crystal & symmetry & case & functional & remark & result \\
\hline
monoclinic Si$_{2}$H$_{7}$NS & Cc & under biaxial strain of +1.5% in the (001) plane, other dimensions fixed & rVV10 & - & m$_{e}$* 0.47 m_0 \\
SiGe7 & P-4m2 & at 3 GPa & rSCAN & doubtful & m$_{e}$* 0.26 m_0 \\
orthorhombic Zr$_{2}$HfSiO$_{8}$ & Pmmn & - & TPSS & - & theoretical energy gap 2.70 eV \\
orthorhombic TiCaSrO$_{4}$ & Cmcm & - & EV93 & doubtful & direction-averaged hole mass m$_{h}$ (harmonic mean) 1.516 m_0 \\